Calculated properties

Calculations on Hf5MoCu2 (space group I4/mmm, tetragonal) with r2SCAN yield a volume per atom of 18.5 Å³/atom.

With PBEsol, we obtain for LiLuCl4 (space group I4_1/a, tetragonal) ((100) in-plane biaxial strain of +2.4%) a volume per atom of 21.7 Å³/atom.